DFT-r2SCAN predicts that CrTiN2 (space group R-3m) has a shear elastic modulus of 193.3 GPa and an elastic modulus (E) of 471 GPa.
DFT-r2SCAN gives Sc4FeBe (space group P2/m) a shear elastic modulus of 24 GPa and an elastic modulus (E) of 63 GPa.